Crystal & Symmetry & Case & Theory & Remark & Result & experiment \\
\hline
tetragonal Cu3S2Se & No. 115 & - & DFT (r2SCAN) & - & density 5.094 g cm⁻³; mean NN distance 2.259 Å; lattice parameter a 3.725 Å; lattice parameter c 15.68 Å; average nearest-neighbor distance at the 4-coordinate Cu site 2.276 Å & - \\
Pb2HfNbO6 & P4/mmm & - & DFT (r2SCAN) & - & density 9.487 g cm⁻³; mean NN distance 2.205 Å; lattice parameter a 4.086 Å; lattice parameter c 8.197 Å; average nearest-neighbor distance at the 6-coordinate Nb site 2.036 Å & - \\
orthorhombic MgSnS2 & No. 47 & - & DFT (r2SCAN) & - & density 4.039 g cm⁻³; mean NN distance 2.680 Å; lattice parameter a 3.828 Å; unit-cell edge length b 5.614 Å; lattice parameter c 11.89 Å; average nearest-neighbor distance at the 6-coordinate Mg site 2.682 Å & - \\
tetragonal La5Ag4Si & No. 123 & - & DFT (r2SCAN) & - & density 7.010 g cm⁻³; mean NN distance 3.246 Å; lattice parameter a 3.839 Å; lattice parameter c 18.55 Å; average nearest-neighbor distance at the 8-coordinate Si site 3.154 Å & - \\
triclinic YTiAu6 & No. 1 & P1 order with 67% unlike pairs & DFT (r2SCAN) & - & density 14.90 g cm⁻³; mean NN distance 2.824 Å; lattice parameter a 6.942 Å; unit-cell edge length b 7.826 Å; lattice parameter c 9.221 Å & - \\
rhombohedral Au2PdSn4 & No. 166 & - & DFT (r2SCAN) & - & density 10.06 g cm⁻³; mean NN distance 2.767 Å; lattice parameter a 4.432 Å; lattice parameter c 28.41 Å; average nearest-neighbor distance at the 8-coordinate Pd site 2.794 Å & - \\
tetragonal Sr2Rh4NiSn3 & No. 115 & - & DFT-PBEsol & - & density 8.110 g cm⁻³; mean NN distance 2.734 Å; lattice parameter a 4.354 Å; lattice parameter c 10.82 Å; average first-shell bond length around the Sn site 2.595 Å & - \\
tetragonal Pb3Zn2S5 & No. 119 & - & DFT (r2SCAN) & - & density 5.435 g cm⁻³; mean NN distance 2.560 Å; lattice parameter a 4.107 Å; lattice parameter c 33.07 Å; average nearest-neighbor distance at the 4-coordinate Pb site 2.831 Å & - \\
hexagonal tungsten trioxide & No. 191 & - & DFT (r2SCAN) & doubtful: two programs disagree under PBEsol & density 8.997 g cm⁻³ & WO3 (P21/c): density = 7.29 g/cm³ (298 K) \\
hexagonal MgCdZnSe3 & No. 186 & - & hybrid DFT (HSE06) & - & density 4.651 g cm⁻³; mean NN distance 2.537 Å; lattice parameter a 4.191 Å; lattice parameter c 20.61 Å; average nearest-neighbor distance at the 4-coordinate Se site 2.571 Å & - \\
MnIr2Zn & P4/mmm & - & DFT-PBEsol & not the ground state & density 16.10 g cm⁻³; mean NN distance 2.579 Å; lattice parameter a 2.690 Å; lattice parameter c 7.194 Å; average nearest-neighbor distance at the 12-coordinate Mn site 2.591 Å & - \\
orthorhombic Mn2FeGe3 & No. 65 & - & DFT-PBEsol & - & density 7.440 g cm⁻³; mean NN distance 2.462 Å; lattice parameter a 5.014 Å; unit-cell edge length b 8.538 Å; lattice parameter c 3.999 Å; average nearest-neighbor distance at the 6-coordinate Ge site 2.470 Å & - \\
cubic Fe3Cu & No. 221 & - & DFT-PBEsol & - & density 8.826 g cm⁻³; mean NN distance 2.486 Å; lattice parameter a 3.516 Å; average nearest-neighbor distance at the 8-coordinate Cu site 2.486 Å & - \\
orthorhombic NbCr3C4 & No. 42 & - & DFT (r2SCAN) & - & density 6.782 g cm⁻³; mean NN distance 2.034 Å; lattice parameter a 5.380 Å; unit-cell edge length b 5.609 Å; lattice parameter c 9.637 Å; average nearest-neighbor distance at the 6-coordinate Cr site 2.082 Å & - \\
tetragonal SrLaInO4 & No. 107 & - & DFT (r2SCAN) & - & density 6.291 g cm⁻³; mean NN distance 2.173 Å; lattice parameter a 4.119 Å; lattice parameter c 12.61 Å; average nearest-neighbor distance at the 6-coordinate In site 2.116 Å & - \\
cubic nickel germanide & No. 216 & - & DFT (r2SCAN) & - & density 5.986 g cm⁻³; mean NN distance 2.279 Å; lattice parameter a 5.262 Å; shortest Ni nearest-neighbor distance 2.279 Å & - \\